hexagonal In4Al2S9 (P63cm, no. 185); r2SCAN+rVV10; bulk elastic modulus: 57 GPa
trigonal GaGeAs2 (P-3m1, no. 164); r2SCAN+rVV10; bulk elastic modulus: 46 GPa